We ran DFT-PBEsol on AuSnSb in #198 and found that its VRH Poisson's ratio is 0.369, its isotropic aggregate V<sub>P</sub> is 3.390 km s⁻¹, its transverse acoustic velocity v<sub>T</sub> in polycrystalline form is 1.544 km s⁻¹ and its Θ<sub>D</sub> (elastic) is 178.7 K.